Calculated properties

| Formula | Symmetry | System | Theory | Remark | Huang–Rhys factor on the q = +1 potential energy surface, starting from the q = 0 structure |
|---|---|---|---|---|---|
| α-quartz silica | P3_221 | zirconium–zirconium complex (Zr_Si–Zr_Si), M_tot = 1 μ_B at q = +1, M_tot = 0 μ_B at q = 0 | HSE | it has rearranged away from the named sites; the pair isn't bound at some charges; one vibration describes it poorly; from an extrapolated curve; such values missed their lab check | 71 |